DFT results

According to DFT (PBEsol), CdHgSTe (space group P3m1) (-1.5% biaxial strain in the (0001) plane) has a cell parameter a of 4.308 angstrom, a cell length c of 7.259 angstrom, a D_calc of 6.727 g cm⁻³, a nearest-neighbor distance averaged over all atoms of 2.594 angstrom, a min. S–1NN distance of 2.509 angstrom and a distance from sulfur to the furthest atom in its first coordination sphere of 2.605 angstrom.
According to SevenNet-0 (machine-learned potential), InGaScAlS6 (space group Cm, no. 8) has a formation enthalpy of -0.95 eV atom⁻¹.